First-principles data

wurtzite cadmium selenide (space group P6$_3$mc, #186), (11$\bar{2}$0) surface plane, film thickness 8.6 Å / DFT-PBE / calculated band gap 1.58 eV [measured: bulk CdSe (P63mc): band gap 1.74 eV (300 K)]
wurtzite magnesium oxide (space group P6$_3$mc, #186), (10$\bar{1}$0) surface plane, film thickness 8.6 Å / DFT (LDA) / calculated band gap 2.88 eV [measured: bulk MgO (Fm-3m): band gap 7.6 eV]
ordered Sn$_{0.5}$Ge$_{0.5}$O$_2$ (space group Pc, #7) / PW91 / calculated band gap 2.70 eV
Rb$_3$B$_2$Ta$_3$O$_{12}$ (space group P$\bar{6}$2m, #189) / DFT-PBEsol / calculated band gap 2.62 eV